Simulation summary

r2SCAN on r2SCAN+rVV10 geometries run on (2×2)-O/Ru(0001) (0.25 ML, hcp hollow), intact adsorbed TiF4, surface coverage 0.99 nm⁻² (remark: a bond of the surface opens) finished: adsorbate-modified work function = 5.96 eV
r2SCAN on r2SCAN+rVV10 geometries run on bare θ-TaN(0001), ending in Ta, reacted iPrOH (split into C3H7O (on Ta) and H (on Ta)), coverage 1.12 per nm² (remark: the surface is metastable, as it has a lower form; other products may be lower) finished: adsorbate-modified work function = 4.03 eV